r²SCAN predicts that Ba4BrH4I3Se4 (Cm) has a mean distance from I to its 13 nearest neighbours of 3.831 Å and a mean distance from Br to its 13 nearest neighbours of 3.767 Å.